Computed values

Mg6Y2Zr [P6/mmm], neutral Zr-on-Y antisite, 27-atom cell, from the pure elements / LDA (remark: doubtful: it includes the strain energy of another functional's geometry) / energy of formation: 0.8 eV
La2InGa [P4/mmm], (110) surface, 10.7 Å film / HISS+SOC / density of states within about 0.2 eV of the Fermi energy: 0.583 states/eV per atom
Ti₂W₂C₃ (001) surface [C2/m], d_slab = 15.4 Å / r²SCAN / density of states within about 0.2 eV of the Fermi energy: 0.405 states/eV per atom
KLaSiS₄ [P2₁], Pb_K center, substituted fraction x = 1/4 / r²SCAN / total spin moment ms of the cell: 1 μB / largest local magnetic moment (spin contribution): 0.244 μB
CsO₂Cl (100) surface [Cmcm], d_slab = 9.7 Å / HSE06 / calculated direct gap Eg,dir: 4.237 eV
La₃Y₅S₈ [R3̄m], P_S center (next to 2 La and 4 Y), substituted fraction x = 1/16 / r²SCAN / substitution energy: 0.6 eV
CdZn₅O₆ [C222] / r²SCAN / unit-cell parameter a: 4.645 Å / cell parameter along the b axis: 13.85 Å / cell length c: 4.643 Å
ordered In₀.₃₇₅Ga₀.₆₂₅P [Fmm2], Zn_Ga center (site 1 of 4), substituted fraction x = 1/10 / LDA (remark: doubtful: it includes the strain energy of another functional's geometry) / substitution energy: 0.8 eV
BaPdO3 [C2/m] / r²SCAN / mean Pd–neighbor distance (6 nearest neighbors): 2.019 Å
MgIrNiGa [F4̄3m], Ca_Mg center, with 25% calcium / HSE06 / density of states within about 0.4 eV of the Fermi energy: 0.310 states/eV per atom
Ni₂AuZn (100) surface [Pmmn], d_slab = 10.6 Å / PBEsol / surface energy: 1.6 J m⁻²
Hf₃TiS₅Se₃ [Cm], Sb_Se center (next to 2 Hf and 1 Ti), substituted fraction x = 1/9 / rVV10 (remark: doubtful: it relaxed to a cell whose proportions differ from the given one's by over 8%) / calculated largest energy gap near the Fermi level: 0.288 eV / calculated energy separation between the highest filled and lowest empty states: 0.000 eV
In₂Ga₂AlSb₅ (100) surface [I4̄m2], d_slab = 4.4 Å / r²SCAN / electron affinity: 3.9 eV
Co₃Cu₂ [Cm], neutral V_Co center (site 5 of 6), 30-atom host supercell / PBEsol / density of states within about 0.4 eV of the Fermi energy: 1.014 states/eV per atom / spin polarization P close to the Fermi level: -62.47 % / total spin moment ms of the cell: 26.83 μB / largest local magnetic moment (spin contribution): 1.653 μB
CuIrS2 [C2/m], (001) surface, 12.2 Å film / optB86b-vdW / electron affinity: 4.8 eV
SrCuIn₃ (100) surface [I4mm], d_slab = 4.5 Å / r²SCAN / density of states within about 0.2 eV of the Fermi energy: 0.780 states/eV per atom
SrMg2In9 [P4/mmm], neutral In vacancy (site 1 of 4), 24-atom cell / HSE12s / density of states within about 0.4 eV of the Fermi energy: 0.391 states/eV per atom
SiC2N4 [Pn-3m], Ni substituting for C, 1 in 16 / PBEsol / substitution energy: 4.2 eV
BaPtS₆ [P1̄], neutral Pt_S center (next to 1 Pt and 1 S), 24-atom host supercell / GW (G0W0@PBE) / calculated largest energy gap near the Fermi level: 1.448 eV / calculated energy separation between the highest filled and lowest empty states: 1.448 eV
B₂PSb (112̄0) surface [R3m], d_slab = 10.4 Å / PBEsol / surface energy: 1.3 J m⁻²
AuAg₂Sn (100) surface [I4̄m2], d_slab = 8.6 Å / r²SCAN / density of states within about 0.2 eV of the Fermi energy: 0.339 states/eV per atom
hexagonal GeSb₄Te₇ [P3̄m1], Pt_Sb center (site 1 of 2), substituted fraction x = 1/16 / LDA / calculated energy separation between the highest filled and lowest empty states: 0.000 eV
WAlN2 [P3m1], (11-20) surface, 4.5 Å film / r²SCAN / valence band maximum below the vacuum level: 3.5 eV
ordered Ga₀.₂₅Al₀.₇₅Sb [Pmm2] / HSE06 / calculated largest energy gap near the Fermi level: 1.380 eV / calculated energy separation between the highest filled and lowest empty states: 1.380 eV